When BaPd2Sn in Pmmn is calculated with r2SCAN, the γ (most stable face and termination) is 0.47 J/m² and the work function of the most stable termination of the lowest-energy surface is 1.84 eV. We ran derived from VASP (r2SCAN), and from the RPA on the lowest face (on RPBE's orbitals, with r2SCAN's relaxation) on Ni6SnSb in Pmm2 and found that its Gb/γs with b the interatomic spacing and γs from the RPA is 10.4. When C10O2Ta5Zr6 in P-3m1 is calculated with r2SCAN, the mean atomic volume is 12.1 Å^3/atom. When the (111) surface of TlCd2O2(BO3) in P2/m is calculated with r2SCAN, the E_vac − EF is 6.02 eV. We ran r2SCAN+D4 on ClGaS in P3m1 and found that its elastic shear modulus is 15.3 GPa and its Young's modulus (Y) is 38.8 GPa. When Cu3RbS2 in P-3m1 is calculated with HSE06, the computed direct band gap is 2.84 eV and the computed Eg (with SOC) is 2.59 eV. We ran PBEsol on C2HfN2TiZr2 in Cmmm and found that its ΔEf is -1.44 eV/atom. When a neutral oxygen monovacancy (v_O) in Ag5O8V2 in P-4 (under oxygen-rich conditions) is calculated with r2SCAN, the ΔEf is 0.47 eV. When NaNb4S4Ta6 in P4/mmm is calculated with r2SCAN, the magnetic moment is 0.00 Bohr magnetons per atom. We ran HSE06 on GeMg6O8 in Fm-3m and found that its computed direct band gap is 6.23 eV, its density ρ is 3.91 g cm⁻³ and its energy above the convex hull of competing phases is 10 meV atom⁻¹. When BaGaPt in P-6m2 is calculated with r2SCAN, the mean atomic volume is 26.7 Å^3/atom. We ran r2SCAN on the (112) face of Ga2Mg4N in I41/amd and found that its E_vac − EF is 3.41 eV. We ran r2SCAN on NO4Pr in P-62c and found that its density ρ is 4.82 g cm⁻³ and its energy above the convex hull of competing phases is 42 meV atom⁻¹. When BiCu7Sc6O14 in R-3 is calculated with r2SCAN, the bulk elastic modulus is 143 GPa. When AlGeMo in Fdd2 is calculated with r2SCAN, the mean atomic volume is 14.9 Å^3/atom. We ran r2SCAN+rVV10 on CoLa2Si in R3m and found that its computed Eg is 0.00 eV. We ran DD-r2SCANH with spin-orbit coupling on LiBiSe2 in Fd-3m and found that its smallest vertical gap relative to the band gap Eg, both from DD-r2SCANH is 0.24 eV. When the (101) face of Na3VO4 (sodium orthovanadate) in Imma is calculated with r2SCAN, the surface energy per unit area is 0.33 J/m². When AgBa2InTe4 in I-42m is calculated with r2SCAN+rVV10, the bulk elastic modulus is 37 GPa. When MgN4W2 in R-3m is calculated with r2SCAN+rVV10, the bulk elastic modulus is 170 GPa. When B6O12Te in R-3 is calculated with r2SCAN, the bulk elastic modulus is 25 GPa. We ran r2SCAN on the (130) surface of ZnAlAsTe in Pmn21 and found that its surface energy per unit area is 0.46 J/m². When Ba2F4TeZn in Amm2 is calculated with r2SCAN, the density ρ is 5.57 g cm⁻³, the energy above the convex hull of competing phases is 122 meV atom⁻¹ and the cohesive energy is 4.57 eV/atom. When Ni2Si in P-62m is calculated with r2SCAN, the elastic shear modulus is 78 GPa and the Young's modulus (Y) is 210 GPa. Measurements on Ni2Si (Pnma) find a Young's modulus of 160.88 GPa.